## a-InGaZnO (In:Ga:Zn = 2:3:1), O vacancy (charge +1; the missing O was bonded to 2 In and 2 Ga; nearest metals In at 2.0 Å, In at 2.4 Å, Ga at 2.4 Å, Ga at 2.7 Å and Zn at 3.1 Å)
HSE06 on r2SCAN geometries results
remark: not checked against measurements; a learned potential made the glass; it may ionize in a larger cell; this form is never the stable one in HSE06
standard deviation of the whole ESR pattern from In, Ga and H hyperfine splittings: 352.1 mT
standard deviation of the whole ESR pattern from In, Ga and H hyperfine splittings (without the nucleus that adds most): 50.0 mT
participation ratio of the spin (as a share of a cell of about 170 atoms): 0.045

## a-InGaZnO (In:Ga:Zn = 3:1:2), O vacancy (charge +1; the missing O was bonded to 4 In; nearest metals In at 1.9 Å, In at 2.2 Å, In at 2.3 Å, In at 2.4 Å and Ga at 3.4 Å)
HSE06 on r2SCAN geometries results
remark: not checked against measurements; a learned potential made the glass; it may ionize in a larger cell
standard deviation of the whole ESR pattern from In, Ga and H hyperfine splittings: 295.2 mT
standard deviation of the whole ESR pattern from In, Ga and H hyperfine splittings (without the nucleus that adds most): 40.5 mT
participation ratio of the spin (as a share of a cell of about 170 atoms): 0.045

## amorphous InGaZnO4 of low density (5.24 g/cm³), interstitial H (charge 0; as H on metal; nearest metals Zn at 1.8 Å, In at 2.7 Å, In at 3.0 Å, Zn at 3.4 Å and Zn at 3.5 Å)
DFT-r2SCAN results
remark: not checked against measurements; a learned potential made the glass; this form is never the stable one in HSE06
standard deviation of the whole ESR pattern from In, Ga and H hyperfine splittings: 21.3 mT
standard deviation of the whole ESR pattern from In, Ga and H hyperfine splittings (without the nucleus that adds most): 9.1 mT
participation ratio of the spin (as a share of a cell of about 170 atoms): 0.028

## amorphous In-Ga-O with In:Ga = 1:1, O vacancy (charge +1; the missing O was bonded to 2 In and 1 Ga; nearest metals In at 2.1 Å, In at 2.3 Å, Ga at 3.3 Å, In at 3.4 Å and In at 3.6 Å)
DFT-r2SCAN results
remark: not checked against measurements; a learned potential made the glass; it may ionize in a larger cell; this form is never the stable one in HSE06
standard deviation of the whole ESR pattern from In, Ga and H hyperfine splittings: 480.0 mT
standard deviation of the whole ESR pattern from In, Ga and H hyperfine splittings (without the nucleus that adds most): 60.0 mT
participation ratio of the spin (as a share of a cell of about 180 atoms): 0.041

## amorphous Ga₂O₃ (a-Ga₂O₃), O vacancy (charge +1; the missing O was bonded to 3 Ga; nearest metals Ga at 1.8 Å, Ga at 1.8 Å, Ga at 1.9 Å, Ga at 3.4 Å and Ga at 3.5 Å)
HSE06 on r2SCAN geometries results
remark: not checked against measurements; a learned potential made the glass; this form is never the stable one in HSE06
standard deviation of the whole ESR pattern from In, Ga and H hyperfine splittings: 102.5 mT
standard deviation of the whole ESR pattern from In, Ga and H hyperfine splittings (without the nucleus that adds most): 2.9 mT
participation ratio of the spin (as a share of a cell of about 180 atoms): 0.028

## amorphous Ga-Zn-O with Ga:Zn = 1:1, O vacancy (charge +1; the missing O was bonded to 3 Ga; nearest metals Ga at 1.9 Å, Ga at 2.3 Å, Zn at 2.8 Å, Ga at 3.0 Å and Zn at 3.4 Å)
HSE06 on r2SCAN geometries results
remark: not checked against measurements; a learned potential made the glass; this form is never the stable one in HSE06
standard deviation of the whole ESR pattern from In, Ga and H hyperfine splittings: 115.7 mT
standard deviation of the whole ESR pattern from In, Ga and H hyperfine splittings (without the nucleus that adds most): 5.2 mT
participation ratio of the spin (as a share of a cell of about 160 atoms): 0.022

## a-InGaZnO (In:Ga:Zn = 1:2:1), O vacancy (charge +1; the missing O was bonded to 1 In, 2 Ga and 1 Zn; nearest metals Ga at 1.8 Å, In at 1.9 Å, Ga at 2.1 Å, Zn at 2.5 Å and Zn at 3.5 Å)
LAK on r2SCAN geometries results
remark: not checked against measurements; a learned potential made the glass; this form is never the stable one in HSE06
standard deviation of the whole ESR pattern from In, Ga and H hyperfine splittings: 121.2 mT
standard deviation of the whole ESR pattern from In, Ga and H hyperfine splittings (without the nucleus that adds most): 41.0 mT
participation ratio of the spin (as a share of a cell of about 170 atoms): 0.051

## a-InGaZnO (In:Ga:Zn = 1:1:2), interstitial H (charge 0; as H on metal; nearest metals Zn at 1.7 Å, Zn at 2.3 Å, In at 2.7 Å, Ga at 2.7 Å and Zn at 3.0 Å)
HSE06 on r2SCAN geometries results
remark: not checked against measurements; a learned potential made the glass; this form is never the stable one in HSE06
standard deviation of the whole ESR pattern from In, Ga and H hyperfine splittings: 21.0 mT
standard deviation of the whole ESR pattern from In, Ga and H hyperfine splittings (without the nucleus that adds most): 9.2 mT
participation ratio of the spin (as a share of a cell of about 160 atoms): 0.028

## amorphous In-Zn-O with In:Zn = 1:3, O vacancy (charge +1; the missing O was bonded to 1 In and 3 Zn; nearest metals Zn at 1.8 Å, Zn at 2.0 Å, Zn at 2.4 Å, In at 2.6 Å and Zn at 3.1 Å)
DFT-r2SCAN results
remark: not checked against measurements; a learned potential made the glass; it may ionize in a larger cell; this form is never the stable one in HSE06
standard deviation of the whole ESR pattern from In, Ga and H hyperfine splittings: 20.2 mT
standard deviation of the whole ESR pattern from In, Ga and H hyperfine splittings (without the nucleus that adds most): 17.3 mT
participation ratio of the spin (as a share of a cell of about 150 atoms): 0.114

## a-InGaZnO (In:Ga:Zn = 2:1:3), O vacancy (charge +1; the missing O was bonded to 2 In, 1 Ga and 1 Zn; nearest metals Ga at 1.8 Å, In at 2.3 Å, In at 2.4 Å, Zn at 2.5 Å and Ga at 3.2 Å)
LAK on r2SCAN geometries results
remark: not checked against measurements; a learned potential made the glass; it may ionize in a larger cell; this form is never the stable one in HSE06
standard deviation of the whole ESR pattern from In, Ga and H hyperfine splittings: 64.5 mT
standard deviation of the whole ESR pattern from In, Ga and H hyperfine splittings (without the nucleus that adds most): 47.6 mT
participation ratio of the spin (as a share of a cell of about 160 atoms): 0.097

## amorphous Ga-Zn-O with Ga:Zn = 1:5, O vacancy (charge +1; the missing O was bonded to 5 Zn; nearest metals Zn at 2.2 Å, Zn at 2.2 Å, Zn at 2.3 Å, Zn at 2.4 Å and Zn at 2.7 Å)
DFT-r2SCAN results
remark: not checked against measurements; a learned potential made the glass; it may ionize in a larger cell; this form is never the stable one in HSE06
standard deviation of the whole ESR pattern from In, Ga and H hyperfine splittings: 2.5 mT
standard deviation of the whole ESR pattern from In, Ga and H hyperfine splittings (without the nucleus that adds most): 1.5 mT
participation ratio of the spin (as a share of a cell of about 150 atoms): 0.092

## a-InGaZnO (In:Ga:Zn = 5:1:3), O vacancy (charge +1; the missing O was bonded to 3 In and 1 Zn; nearest metals Zn at 1.9 Å, In at 2.1 Å, In at 2.2 Å, In at 2.8 Å and Zn at 3.0 Å)
DFT-r2SCAN results
remark: not checked against measurements; a learned potential made the glass; it may ionize in a larger cell; this form is never the stable one in HSE06
standard deviation of the whole ESR pattern from In, Ga and H hyperfine splittings: 163.4 mT
standard deviation of the whole ESR pattern from In, Ga and H hyperfine splittings (without the nucleus that adds most): 37.6 mT
participation ratio of the spin (as a share of a cell of about 170 atoms): 0.095